NaLiZrF6 (P312), on the lattice of NaLiTiF6 | OFR2 (remark: doubtful) | electron band mass: 5.35 m0
LaLuAl<sub>2</sub>O<sub>6</sub> (R32, rhombohedral) | SCAN | electron band mass: 1.46 m0